Simulation summary

BeY2As2Te (space group P-6m2) by DFT (PBEsol) → energy of formation -0.8 eV per atom
fluorite-type barium chloride by DFT (PBE) → Poisson's ratio (Hill average) 0.325, longitudinal speed of sound in a polycrystal 3.612 km/s, transverse speed of sound in a polycrystal 1.841 km/s, elastic Debye temperature 190.2 K